First-principles data

Crystal  Case  Theory  C-O distance in the transition state (breaking bond) [Å]  Magnitude of the transition state's imaginary frequency (rigid slab) [cm-1]  Net Bader charge on the adsorbate in the transition state [e]  Zero-point correction to the forward barrier [eV]
splitting of surface-bound HCHO into surface-bound CH2 and O on the ruthenium (0001) surface already carrying 1.9 ethylcyclopentadienyl ligands per square nanometer  in-plane cell area 1.59 nm²  rev-vdW-DF2  2.01  447  -0.94  -0.08
*CF3C(O)O → *CF3CO + *O over Ir(211)  -  rev-vdW-DF2  1.90  255  -0.99  -0.07
*CH3C(CH2)O → *CH3CCH2 + *O over Mo(110)  -  rev-vdW-DF2  1.82  539  -1.42  -0.09